La<sub>3</sub>CSb [P6<sub>3</sub>/mmc, hexagonal], (10-10) face, 18.1 Å film | PBEsol | near-Fermi-level density of states (DOS, window half-width ≈ 0.2 eV) 0.985 states/eV per atom
Rh<sub>3</sub>Al<sub>4</sub> [R-3m, rhombohedral] | MACE-MPA-0 (machine-learned potential) | minimum optical phonon frequency ω<sub>min</sub> at the Γ point (imaginary modes negative) 121.5 cm-1
CdZn<sub>2</sub>STe<sub>2</sub> [P3m1, trigonal] | PBEsol | m<sub>e</sub>* 0.09 m0
TiNb2Ru3 [P4/mmm], Ta substituting for Ti, 1 in 4 | HSEsol | near-Fermi-level density of states (DOS, window half-width ≈ 0.4 eV) 0.724 states/eV per atom
Ta7Ni6 [R-3m], Nb substituting for Ta (15-fold site), 1 in 28 | r2SCAN+SOC (remark: doubtful: it includes the strain energy of another functional's geometry) | ΔE<sub>sub</sub> 0.11 eV
W2OsTe4 [P-1] | PBEsol (remark: doubtful: the gap is so narrow that the bands may be inverted) | m<sub>h</sub>* (harmonic average over directions) 0.610 m0
TaNb<sub>3</sub>Se<sub>3</sub>S<sub>3</sub> [Pm, monoclinic] | LAK (remark: doubtful: it includes the strain energy of another functional's geometry) | formation energy per atom -1.05 eV atom⁻¹
YScIn2N4 [P4mm] | MS0 | m<sub>h</sub>* (harmonic average over directions) 0.703 m0
Ga<sub>3</sub>P<sub>2</sub>As [Cc, monoclinic], (010) face, 17.5 Å film | HSE06 | calculated direct band gap 2.050 eV
NbTa<sub>8</sub> [I4/mmm, tetragonal] | PBEsol | atomic volume 17.7 Å3/atom
LiBa<sub>2</sub>RuO<sub>6</sub> [Fm-3m, cubic], Sr<sub>Ba</sub> defect, 1 in 8 | HSE06 (remark: doubtful: it includes the strain energy of another functional's geometry) | ΔE<sub>sub</sub> -0.74 eV
Ca<sub>2</sub>MnSbO<sub>6</sub> [P2<sub>1</sub>/m, monoclinic] | r2SCAN (remark: not the ground state) | unit-cell edge length a 5.520 Å | cell length b 7.609 Å | c lattice constant 5.605 Å